First-principles data

Task: estimate the r²SCAN+rVV10 with HSE06 band edges result for orthorhombic PbZrO3(001) with an α-Al(110) overlayer (remark: this method failed a lab check: a barrier's change between two metals on one substrate).
Answer: electron barrier 0.166 eV and hole barrier 3.37 eV

Q: What does r²SCAN+rVV10 with HSE06 band edges give for orthorhombic MgTe2O5(010) with a face-centered cubic Ag(100) overlayer (remark: this method failed a lab check: a barrier's change between two metals on one substrate)?
A: The electron barrier is 1.00 eV and the hole barrier is 2.27 eV.

Q: What does r²SCAN+rVV10 with HSE06 band edges give for ML BiOCl on an Y(0001) electrode (remark: the sheet didn't stay whole; this method failed a lab check: a barrier's change between two contacts, against spectra)?
A: The hole barrier is 2.75 eV.

Q: What does r²SCAN+rVV10 give for P-3m1 Sm2O2S(01-11) on Pmc21 AlInN2(100) [wurtzite (11-20)]?
A: The work of separation is 1.81 J/m², the shortest distance across is 1.82 Å and the interface dipole is -1.66 eV.

Q: What does r²SCAN+rVV10 with HSE06 band edges give for monoclinic PbTi3O7(001) with a cubic ScPt3(100) overlayer, lattice match 2 (remark: this method failed a lab check: a barrier's change between two metals on one substrate)?
A: The electron barrier is 0.939 eV and the hole barrier is 2.35 eV.

Q: What does r²SCAN+rVV10 with HSE06 band edges give for hexagonal MoS2(0001) with a TiSi2-type RuAl2(001) overlayer?
A: The valence offset (film less substrate) is 1.05 eV and the conduction offset (film less substrate) is 0.198 eV.

Task: estimate the r²SCAN+rVV10 result for tetragonal RbN3(100) grown on tetragonal CdZnTe2(100) [zincblende (110)], lattice match 3.
Answer: work of separation 0.329 J/m², shortest distance across 2.39 Å and interface dipole -1.53 eV

Task: estimate the r²SCAN+rVV10 with HSE06 band edges result for half-Heusler YNiSb(110) with an orthorhombic CsCuO(010) overlayer, lattice match 2.
Answer: valence offset (film less substrate) -1.41 eV and conduction offset (film less substrate) 0.378 eV

Q: What does r²SCAN+rVV10 give for Fm-3m HfO2(111) on P63mc AlN(0001)A?
A: The work of separation is 3.17 J/m², the shortest distance across is 1.70 Å and the interface dipole is -1.35 eV.

Task: estimate the r²SCAN+rVV10 with HSE06 band edges result for hexagonal MoTe2(0001) with a hexagonal TaS2(0001) overlayer (remark: this method failed a lab check: a barrier's change between two metals on one substrate).
Answer: electron barrier 0.937 eV and hole barrier 0.272 eV

Task: estimate the r²SCAN+rVV10 result for TaN(10-11) [P-62m] grown on cubic CsPbF3(100) (remark: this method failed a lab check: work of separation).
Answer: work of separation 1.25 J/m²

Task: estimate the r²SCAN+rVV10 result for tetragonal Ti5Se4(110) grown on monoclinic ZrO2(11-1).
Answer: shortest distance across 1.89 Å and interface dipole 0.0461 eV